We ran HSE06 on Ca substituting for Sr in SrRuO3 in Imma (1 in 6) and found that its total spin moment per cell is 12 Bohr magnetons and its largest atomic spin magnetic moment is 1.198 Bohr magnetons.
We ran r2SCAN on a neutral Tl vacancy in a sheet of Tl2O (36-atom cell) (remark: doubtful) and found that its total spin moment per cell is 0.000 Bohr magnetons and its largest atomic spin magnetic moment is 0.000 Bohr magnetons.
We ran r2SCAN+D3(BJ) on a neutral Al vacancy in wurtzite AlN in P63mc (under +1% of biaxial strain in the (0001) plane, 36-atom cell) and found that its total spin moment per cell is 3 Bohr magnetons and its largest atomic spin magnetic moment is 0.475 Bohr magnetons.
We ran r2SCAN on the neutral V_B defect in calcite-type BGaO3 in No. 167 (periodic cell with 40 atoms) and found that its total spin moment per cell is 3 Bohr magnetons and its largest atomic spin magnetic moment is 0.803 Bohr magnetons.
When the Sb_Te defect (next to 3 Cd and 1 Zn) in CdSeTeZn in No. 156 (dopant: Sb, 25%) is calculated with revTPSS (remark: doubtful), the total spin moment per cell is 0.174 Bohr magnetons and the largest atomic spin magnetic moment is 0.065 Bohr magnetons.
When Mn substituting for Zn (site 4 of 4) in MgZn4O5 in R3m (1 in 12) is calculated with HSE03, the total spin moment per cell is 5 Bohr magnetons and the largest atomic spin magnetic moment is 4.480 Bohr magnetons.
When Sb substituting for Se (site 1 of 3) in Ga4Se3S in P3m1 (under +2% of biaxial strain in the (0001) plane, 1 in 12) is calculated with LDA (remark: doubtful), the total spin moment per cell is 0.197 Bohr magnetons and the largest atomic spin magnetic moment is 0.073 Bohr magnetons.
We ran PBEsol on the neutral V_Si defect (site 3 of 11) in GeSi11 in No. 8 (periodic cell with 36 atoms) (remark: doubtful) and found that its total spin moment per cell is 0.498 Bohr magnetons and its largest atomic spin magnetic moment is 0.084 Bohr magnetons.